First-principles data

[r2SCAN] amorphous InGaZnO4 of low density (4.75 g/cm³), Zn atom (bonded to 4 O; 3.71 Å from the defect) at an O vacancy holding one H (charge +1; as H on metal; the missing O was bonded to 2 Ga and 1 Zn; nearest metals Zn at 2.0 Å, Ga at 2.5 Å, Ga at 3.3 Å, In at 3.6 Å and In at 3.7 Å) (remark: such values missed their lab check; a learned potential made the glass; includes a lasting rearrangement of the glass; the sign means little, as η is near 1): quadrupole coupling C_Q of ⁶⁷Zn = -28.3 MHz, field-gradient asymmetry η = 0.92
[ωB97X-D3(BJ)] gaseous ZrCl4(OH2)⁻, doublet, anion of: aquatetrachlorozirconium: highest Hirshfeld spin population on one Cl atom = 0.05, Hirshfeld spin population on the aqua ligand = 0.03
[PBEsol (partly with r2SCAN force constants) + T-matrix and Boltzmann transport] 3C-SiC (space group F-43m), Ga-for-Si substitution (Ga_{Si}), charge -1, no free-carrier scattering, 1e20 defects/cm³ (remark: the same calculation in r2SCAN missed its lab check on dopants that give free carriers; the defect's scattering is probably a little low; may not be converged in the phonon mesh): lattice thermal conductivity at 200 K = 351 W/(m K), lattice thermal conductivity at 400 K = 179 W/(m K), lattice thermal conductivity at 600 K = 124 W/(m K)
[rev-vdW-DF2] adsorbed F monomer on clean TaN(100) (cubic, distorted) (remark: not checked against measurements; a soft, vacancy-free slab, unlike the real crystal): adsorption energy from the free atom (negative if bound) = -5.912 eV
[BEEF-vdW on rescaled rev-vdW-DF2 geometries] one Ti atom filling a single Al vacancy 4.2 Å beneath the Al/Ni-terminated (110) facet of NiAl (remark: the same calculation in rev-vdW-DF2 missed its lab check on pure metals): substitution energy (Ti taken from solid Ti, Al returned to solid Al) = 0.48 eV
[transition-state theory on optB88-vdW//r2SCAN+rVV10] clean Pt(111) surface, tricarbonyl(trimethylenemethane)ruthenium adsorbed on a full inhibitor layer of acetylacetone (enol) (bound by Hacac → C5H7O2* + ½ H2; 2.4 per nm²), 1.67 nm² cell, gas at 10 Pa (remark: not checked against measurements; with estimated vibrations): log10 of the equilibrium fractional coverage by the intact molecule, ignoring reactions (250 °C) = -6.8
[RPBE on r2SCAN geometries] (0001) face of graphite, one impact of a neutral 42 eV Ar atom, incident along the normal, aimed at a point 0.1 Å from the highest C atom, on a line that passes 0.10 Å from C at the top and 1.36 Å from C at the top, slab at 0 K, at the moment of the greatest force on the projectile (remark: not checked against measurements; one trajectory, not a mean): potential energy (relative to the slab at rest and the projectile far away) = 20.60 eV
[r2SCAN+rVV10 on rescaled rev-vdW-DF2 geometries] substitutional Hf on one Al site 5.8 Å below the Al-terminated RuAl(100) surface (remark: the same calculation in rev-vdW-DF2 missed its lab check on pure metals): substitution energy (Hf taken from solid Hf, Al returned to solid Al) = -0.47 eV
[r2SCAN+rVV10] clean Ru(0001) surface, reaction HfCp(NMe2)3 → C11H22HfN3* + H* (by C-H scission; HfCp(NMe2)3 = (cyclopentadienyl)tris(dimethylamido)hafnium) at a full inhibitor layer of (dimethylamino)trimethylsilane (bound by SiMe3(NMe2) → SiC5H14N* + ½ H2; 1.9 per nm²), 1.57 nm² cell (remark: not checked against measurements; an unconfirmed saddle; the inhibitors move aside, over an unknown barrier): transition-state energy (relative to the separated reactants) = 0.39 eV, activation barrier (from the adsorbed state) = 0.64 eV, shift of the transition-state energy by the inhibitor (inhibited less uninhibited surface, each at its best site) = 3.44 eV
[CCSD(T)//ωB97X-D3(BJ)] gaseous CaO, name: calcium monoxide (remark: not checked against measurements): vertical ionization energy = 6.88 eV, adiabatic ionization energy = 6.74 eV, vertical electron affinity = 0.81 eV, adiabatic electron affinity = 0.90 eV, anion vertical detachment energy = 0.91 eV
[RPBE//rev-vdW-DF2] Ir(CH2CHCH2)(CO)(ads) on Ir(111) (remark: the same calculation in rev-vdW-DF2 missed its lab check): formation energy (against Ir(s), CH4(g), H2O(g) and H2(g)) = 4.77 eV
[PBEsol on HSE06 geometries] ZrHfO4 (space group Pc), vacancy-vacancy pair (V_{O}–V_{O}), polar orthorhombic phase, Hf and Zr in alternate (001) planes, charge -1, spin 1/2, on the O site with 2 Hf and 2 Zr at a mean 2.19 Å and the O site with 2 Hf and 2 Zr at a mean 2.19 Å, about C1 symmetry, nucleus: Hf with 7 O at 2.04 to 2.26 Å, 3.5 Å from the atom with the most spin (remark: this charge is never the stable one): net spin on the atom (in its Voronoi cell) = 0.014 electrons